Computed values

According to revPBE, FeIr3(111) (Pm-3m) (d_slab = 8.7 Å) (remark: doubtful: it includes the strain energy of another functional's geometry) has a surface energy of 2.1 J/m2.

At the PBE level, antifluorite Rb2S (Fm-3m) shows a computed smallest direct gap of 2.307 eV.

According to PBEsol, CoCuAl2 (Pmn21) has a lattice constant a of 4.127 Å, a lattice constant b of 4.724 Å, a lattice constant c of 5.017 Å, a density of 5.991 g/cm³, a mean distance to the nearest neighbour of 2.460 Å and a shortest distance between two atoms of 2.449 Å.

According to r2SCAN, a neutral sodium monovacancy (site 1 of 4) in Na4SiO4 (P-1) (36-atom supercell, referenced to the pure elements) (remark: doubtful: it includes the strain energy of another functional's geometry) has a defect formation energy of 4.1 eV.

At the rev-vdW-DF2 level, a neutral Se-on-W antisite in WMoSe2S2 (P-6m2) (24-atom cell, from the pure elements) shows a defect formation energy of 5.6 eV.

At the optB86b-vdW level, a sheet of 1T-TiTe2 (P-3m1) (5 layers) shows a density of states within about 0.2 eV of the Fermi level of 0.504 states/eV per atom.

According to LDA, Cd2AsI (P3m1) has a volume of 32 Å³/atom.

At the PBE level, rock-salt ScS shows a density of states within about 0.2 eV of the Fermi level of 0.510 states/eV per atom and a mean Fermi velocity of 7.466 10⁵ m/s.

At the HSE06@PBE level, a two-dimensional (2D) nanosheet of Hf2ZrS6 (R-3) (2-layer) shows an electron affinity of 4.8 eV.

At the LDA (VWN) level, the (010) surface of VWSi4 (Cmmm) (7.8 Å film) shows a density of states within about 0.2 eV of the Fermi level of 0.639 states/eV per atom.

According to PBE0@PBE, Li2CN2(100) (I4/mmm) (d_slab = 5.6 Å) has a computed band gap of 5.1 eV.

According to r2SCAN, K2Na3Br5 (I4/mmm) has a computed widest gap near the Fermi level of 4.803 eV and a computed gap between filled and empty levels of 4.803 eV.

At the PBE level, Li4MoFe3P4 (Amm2) shows a lattice constant a of 3.691 Å, a lattice constant b of 7.503 Å and a lattice constant c of 12.32 Å.

According to PBEsol, Co2PBr (P-6m2) has an energy of formation of -0.2 eV/atom.

At the PBEsol level, ZrTiO4(001) (I41/a) (d_slab = 10.4 Å) shows a surface energy of 1.1 J/m2.

At the PBEsol level, Ni2GeSi(010) (Pmc21) (d_slab = 11.3 Å) shows a mean distance to the nearest neighbour of 2.282 Å, a distance between the film's outermost nuclei of 9.870 Å and a shortest distance between two atoms of 2.214 Å.

At the PBE level, NiAs-type MnSb(10-10) (d_slab = 3.5 Å) shows a mean distance to the nearest neighbour of 2.685 Å, a distance between the film's outermost nuclei of 2.064 Å and a shortest distance between two atoms of 2.685 Å.

According to PBE, neutral antisite selenium on the palladium sublattice in PtPdTe2Se2 (Pm) (24-atom host supercell) has a density of states within about 0.4 eV of the Fermi level of 0.374 states/eV per atom.

According to PBEsol, V substituting for Ti in ZrTi4N5 (I4/m) (1 in 16) has a lattice constant a of 6.767 Å, a lattice constant c of 4.285 Å, a mean distance from the doped site to its 6 nearest neighbours of 2.130 Å and a change in volume per atom of -0.385 %.

According to PBEsol, Mn2FeSn(100) (Ama2) (d_slab = 6.3 Å) has a work function of 4.5 eV.

According to rigid-ion Morse (force field), the (0001) surface of CoTiO3 (R-3) (13.8 Å film) has a surface energy of 1.0 J/m2.

According to PBEsol, Cd3Zn3SSe5 (P3m1) has a computed widest gap near the Fermi level of 0.566 eV and a computed gap between filled and empty levels of 0.566 eV.

According to LDA, PbSi3CGe3(010) (Cm) (d_slab = 11.5 Å) has a density of states within about 0.2 eV of the Fermi level of 0.300 states/eV per atom.

According to PBE, KNa2Nb3S9 (P3m1) has a computed band gap of 0.5 eV.